Computed values

* Pt3Cu4 (No. 148): r2SCAN meta-GGA Pt-5d N(EF) per eV per Pt atom 0.80, Cu-3d N(EF) per eV per Cu atom 0.33
* RhGa3 (Cmcm): r2SCAN meta-GGA Rh-4d N(EF) per eV per Rh atom 0.35, Ga-4s N(EF) per eV per Ga atom 0.062, Ga-4p N(EF) per eV per Ga atom 0.21
* Mg4NiAg3 (No. 123): r2SCAN meta-GGA Ni-3d N(EF) per eV per Ni atom 0.71, Ag-4d N(EF) per eV per Ag atom 0.027
* La3Pd20Si6 (No. 225): r2SCAN meta-GGA La-5d N(EF) per eV per La atom 0.49, La-4f N(EF) per eV per La atom 0.045, Pd-4d N(EF) per eV per Pd atom 0.21, Si-3p N(EF) per eV per Si atom 0.45